Q: What does PET-OMat-S (machine-learned potential) give for Al6 Co1 Ir5 (Cmmm, orthorhombic) (-1% uniaxial deformation along [100])?
A: The ΔE vs. the undeformed cell is 1.193 meV per atom and the stress along the uniaxial loading direction (positive for tension) is -2.849 GPa.

Task: estimate the MACE-MPA-0 (machine-learned potential) result for Li2 Nb1 O6 Ta1 (C2, monoclinic) (under biaxial strain of -4.5% in the (001) plane, other dimensions fixed).
Answer: ΔE vs. the undeformed cell 41.15 meV per atom and direction-averaged in-plane stress σ<sub>ip</sub> (positive for tension) -12.73 GPa